Task: estimate the r2SCAN+rVV10 result for the reaction O-H* + O-SiH(NMe2)2* → (O)2SiH(NMe2)* + HNMe2 (later ligand exchange; following O-H* + SiH(NMe2)3 → O-SiH(NMe2)2* + HNMe2; the grafted Si is bonded to one O of the surface) on hydroxylated monoclinic HfO2(001), with 7.6 bridging OH per nm² (1.06 nm² cell).
Answer: highest occupied level of the slab (before the step, relative to vacuum) -5.28 eV, lowest unoccupied level of the slab (before the step, relative to vacuum) -1.64 eV and change in the cell's outward dipole (at the transition state, from the surface before the step) -0.16 e Å